Calculated properties

1. unmodified rhodium (111), ordered monolayer of the sulfonic acid C8H18O3S (R-SO3H → RSO3* + ½ H2, R = octyl), 4.02 molecules per nm², 1 per cell: optB88-vdW on rev-vdW-DF2 geometries (remark: this kind of calculation missed its lab check; such changes were mostly too negative; noisy by about 0.05 eV) work function shift relative to the uncoated surface -2.58 eV
2. unmodified aluminum (111), ordered monolayer of the sulfonic acid C18H38O3S (R-SO3H → RSO3* + ½ H2, R = octadecyl), 3.63 molecules per nm², 1 per cell: optB88-vdW on rev-vdW-DF2 geometries (remark: this kind of calculation missed its lab check; such changes were mostly too negative; noisy by about 0.05 eV; a thicker slab binds a little more weakly) work function shift relative to the uncoated surface -0.24 eV